Simulation summary

## tetragonal Co2PdSi2 (space group No. 127), Si-site Bi, 1 out of 12
optB88-vdW results
remark: doubtful: it includes the strain energy of another functional's geometry
substitution energy: 3.39 eV

## RhInBi (space group F-43m)
MACE-MPA-0 (machine-learned potential) results
average volume per atom: 23.6 Å³/atom

## cubic ZrCoBi (space group No. 216)
LDA results
average volume per atom: 18.9 Å³/atom

## rhombohedral SrSn3 (space group No. 166), Sr-site Y (site 1 of 2), 1 out of 8
PBEsol results
mean density of states in a window of roughly ±0.4 eV centred on EF: 0.469 states/eV per atom

## monoclinic La2Pt6Ga (space group No. 12)
MACE-MPA-0 (machine-learned potential) results
average volume per atom: 19.6 Å³/atom

## tetragonal FrRb2TaTe4 (space group No. 121), (100)-oriented surface, slab thickness = 8.7 Å
HSE06 results
calculated electronic band gap: 2.11 eV

## orthorhombic TiW (space group No. 67), (010)-oriented surface, slab thickness = 9.1 Å
TASK results
mean density of states in a window of roughly ±0.2 eV centred on EF: 1.149 states/eV per atom

## monoclinic Cd4ZnSeTe4 (space group No. 8), (010)-oriented surface, slab thickness = 6.7 Å
MS0 results
remark: doubtful: it includes the strain energy of another functional's geometry
surface energy per unit area: 0.28 J m-2

## AuIn2 (space group Fm-3m), Sb substituting for In, 1 in 16
LDA results
mean density of states in a window of roughly ±0.4 eV centred on EF: 0.334 states/eV per atom

## TlF, (010) film, about 9 Å thick, with Cs for the outermost Tl
HSEsol results
calculated direct gap Eg,dir: 4.471 eV

## tetragonal Sc5Zn4Al (space group No. 123)
PBEsol results
formation enthalpy: -0.41 eV/atom

## tetragonal Y2HfP3 (space group No. 139), (110)-oriented surface, slab thickness = 13.6 Å
rev-vdW-DF2 results
mean density of states in a window of roughly ±0.2 eV centred on EF: 0.276 states/eV per atom

## trigonal RbMgIrCl6 (space group No. 149), neutral interstitial Rb, 27-atom supercell
r2SCAN results
net spin magnetization integrated over the cell: 1 Bohr magnetons
largest atomic spin magnetic moment: 0.224 Bohr magnetons

## VPd11 (space group Cmmm), (010) surface, 5.8 Å film
HSEsol results
calculated electronic band gap: 0.00 eV

## triclinic Cs2Li2TiO4 (space group No. 2), O-site N (site 2 of 4), 1 out of 16
r2SCAN results
net spin magnetization integrated over the cell: 1 Bohr magnetons
largest atomic spin magnetic moment: 0.675 Bohr magnetons

## kesterite Cu2ZnGeS4 (space group I-4), Ti substituting for Zn, 1 in 4
PBEsol results
substitution energy: -0.18 eV

## tetragonal Y2ScAs2 (space group No. 127), As-site Sb, 1 out of 12
PBEsol results
mean density of states in a window of roughly ±0.4 eV centred on EF: 0.747 states/eV per atom

## tetragonal Ni2AuZn (space group No. 123), neutral Au-on-Zn antisite, 32-atom host supercell, chemical potentials taken from the elemental phases
LDA results
remark: doubtful: it includes the strain energy of another functional's geometry
energy of formation: 1.02 eV

## tetragonal La5In3 (space group No. 140), (100)-oriented surface, slab thickness = 12.7 Å
r2SCAN results
mean nearest-neighbour (NN) spacing: 3.239 Å
film thickness t from the outermost nuclear positions: 11.45 Å
minimum interatomic distance: 3.103 Å

## tetragonal PdAu9Ag2 (space group No. 123)
HSE06 results
mean density of states in a window of roughly ±0.4 eV centred on EF: 0.242 states/eV per atom

## WTe2, sheet
HISS+SOC results
calculated max. energy gap near EF: 1.117 eV
calculated ε(lowest unoccupied) − ε(highest occupied): 1.117 eV

## Ba3SrPt4In8 (space group Cm)
r2SCAN results
mean density of states in a window of roughly ±0.4 eV centred on EF: 0.406 states/eV per atom

## rhombohedral CdSnSeTe (space group No. 160), two-dimensional crystal, 2 ML
r2SCAN+D3(BJ) results
mean nearest-neighbour (NN) spacing: 2.760 Å
height difference Δz between the highest and lowest atoms: 13.35 Å
average spacing between neighboring layers: 8.201 Å

## rhombohedral TiCo2Al2 (space group No. 160), (11-20)-oriented surface, slab thickness = 8.2 Å
PBEsol results
remark: doubtful: the cells may differ in a second way, such as a distortion that only some of them made, so their differences needn't come from the stated change
surface energy per unit area: 1.65 J m-2